Computed values

MgZnCuInS₄ [I4̄, tetragonal] was studied in WC (remark: doubtful: it includes the strain energy of another functional's geometry), where its enthalpy of mixing ΔH_mix from the I4̄2m end members Mg₂CuInS₄ and Zn₂CuInS₄ equals 0.792 meV atom⁻¹.